DFT results

NbMo4Pt2Cu (P-4m2, #115), neutral Mo-on-Nb antisite, 32-atom cell, from the pure elements by PET-OMat-S (machine-learned potential) → energy of formation 0.63 eV
Cs2Sr2PAs (P4mm), neutral P-on-As antisite, 24-atom cell, from the pure elements by PET-OMat-S (machine-learned potential) → energy of formation 0.21 eV
ordered Hf0.5Zr0.5S1.25Te0.75 (P1, #1), neutral Te-on-S antisite (site 4 of 5), 24-atom cell, from the pure elements by DFT (LDA) (remark: doubtful: it includes the strain energy of another functional's geometry) → energy of formation 1.20 eV
MgZn5S3Te3 (P3m1), neutral Te vacancy (site 2 of 3), 36-atom cell, from the pure elements by MACE-MPA-0 (machine-learned potential) → energy of formation 3.06 eV
Pd3Ag2Al (C2/m, #12), neutral Pd-site vacancy (13-fold site), 36-atom cell, from the pure elements by TM (remark: doubtful: it includes the strain energy of another functional's geometry) → energy of formation 1.83 eV
Nb2CN (P3m1, #156), neutral Nb-site vacancy (site 2 of 4), 32-atom cell, from the pure elements by r2SCAN+SOC → energy of formation 2.82 eV
Ti3InO (Cmcm), neutral Ti vacancy (15-fold site), 30-atom cell, from the pure elements by DFT-PBEsol → energy of formation 1.99 eV
Pt5In2 (Cccm, #66), neutral interstitial O atom, 28-atom cell, Pt-rich by DFT-r2SCAN → energy of formation -0.36 eV
Sn2Ge6SeTe7 (P1), neutral Sn interstitial, 32-atom cell, from the pure elements by MACE-MPA-0 (machine-learned potential) → energy of formation 1.33 eV
MnAu4Al2 (I4/mmm, #139), neutral interstitial Mn, 28-atom cell, from the pure elements by DFT (LDA) (remark: doubtful: it includes the strain energy of another functional's geometry) → energy of formation 0.41 eV
Cd8S7Se (R3m), neutral H interstitial, 48-atom cell, from the pure elements by r2SCAN+SOC (remark: doubtful: it includes the strain energy of another functional's geometry) → energy of formation 1.98 eV
Cu2InAlO4 (Pmma), neutral In interstitial, 32-atom cell, from the pure elements by MACE-MPA-0 (machine-learned potential) → energy of formation 2.83 eV
Na2AgTlF6 (R3, #146), neutral interstitial Tl, 30-atom cell, from the pure elements by DFT-r2SCAN → energy of formation 0.37 eV
Cs2CdS2 (Ibam, #72), neutral interstitial S, 50-atom cell, from the pure elements by MACE-MPA-0 (machine-learned potential) → energy of formation 0.23 eV
ZrTiNb2N4 (P3m1), neutral Ti-on-Zr antisite, 32-atom cell, from the pure elements by WC (remark: doubtful: it includes the strain energy of another functional's geometry) → energy of formation 0.07 eV
ordered AlP0.125As0.875 (R3, #146), neutral interstitial P, 64-atom cell, from the pure elements by DFT-HSE06 (remark: doubtful: it includes the strain energy of another functional's geometry) → energy of formation 2.35 eV
Sc4AgGa2Al (R-3m), neutral Ag vacancy, 32-atom cell, from the pure elements by DFT-r2SCAN → energy of formation 0.92 eV
ordered InSe0.5S0.5 (P6_3mc, #186), neutral Se-site vacancy (site 1 of 2), 48-atom cell, from the pure elements by r2SCAN+D3(BJ) → energy of formation 2.47 eV
ordered In0.8Al0.2N (Cm, #8), neutral N-site vacancy (site 1 of 5), 30-atom cell, from the pure elements by MACE-MPA-0 (machine-learned potential) → energy of formation 1.81 eV
Mg3YZn3 (P6_3/m, #176), neutral Y-site vacancy, 28-atom cell, from the pure elements by DFT-PBEsol → energy of formation 2.14 eV
MoCo3Si5 (I-4m2, #119), neutral Si-on-Co antisite (next to 8 Si), 36-atom cell, from the pure elements by optPBE-vdW (remark: doubtful: it includes the strain energy of another functional's geometry) → energy of formation 2.92 eV
SrCuGe (P4/nmm, #129), neutral interstitial Ge, 24-atom cell, from the pure elements by r2SCAN+SOC (remark: doubtful: it includes the strain energy of another functional's geometry) → energy of formation 1.32 eV
HfMoSi4 (P4/mmm, #123), neutral Si-site vacancy (9-fold site), 24-atom cell, from the pure elements by DFT-PBEsol (remark: doubtful: a label or description may not fit the structure that was computed) → energy of formation 2.33 eV
ordered Sn0.125Si0.375Ge0.5 (Fmm2, #42), neutral Sn-on-Ge antisite (site 4 of 4), 32-atom cell, from the pure elements by DFT-r2SCAN → energy of formation 0.57 eV
YAu2Al3 (P6/mmm, #191), neutral interstitial Au, 54-atom cell, from the pure elements by vdW-DF2 (remark: doubtful: it includes the strain energy of another functional's geometry) → energy of formation 0.05 eV
AgCu9 (P4/m), neutral Cu vacancy (next to 12 Cu), 30-atom cell, Cu-rich by r2SCAN+D3(BJ)+SOC (remark: doubtful: it includes the strain energy of another functional's geometry) → energy of formation 1.51 eV
Ga2Te2BrI (Cm), neutral He interstitial, 36-atom cell, from the pure elements by DFT (LDA) (remark: doubtful: it includes the strain energy of another functional's geometry) → energy of formation 0.11 eV
BaScAuSe3 (P21/m), neutral Ba vacancy, 24-atom cell, from the pure elements by DFT-r2SCAN → energy of formation 5.24 eV
Ca6NbO8 (Fm-3m), neutral O vacancy (5-fold site), 30-atom cell, from the pure elements by SevenNet-l3i5 (machine-learned potential) → energy of formation 5.98 eV
Au5Ag2 (P-1), neutral Au vacancy (next to 3 Ag and 9 Au), 28-atom cell, Ag-rich by DFT-HSE06 (remark: doubtful: it includes the strain energy of another functional's geometry) → energy of formation 0.65 eV
Ti2Zr2MoC5 (R3m, #160), neutral C-site vacancy (site 5 of 5), 40-atom cell, from the pure elements by DFT-PBEsol → energy of formation -0.05 eV
Ga6AlP4As3 (Imm2, #44), neutral Ga-site vacancy (site 5 of 6), 28-atom cell, from the pure elements by AM05 (remark: doubtful: it includes the strain energy of another functional's geometry) → energy of formation 3.84 eV